First-principles data

[DFT (PBE)] TiGaO3 (R3c): average DOS within approximately ±0.4 eV of the Fermi level = 0.520 states/eV per atom, spin polarization near the Fermi level = 95.64 %, largest local spin magnetic moment μ_spin = 1.092 μB